DFT results

TPSS gives ordered Hf0.25Zr0.25Ti0.5Ge (#10) (SL with (m, n) = (2, 2)) an electronic DOS in a window of about ±0.4 eV centered on the Fermi energy of 0.507 states/eV per atom.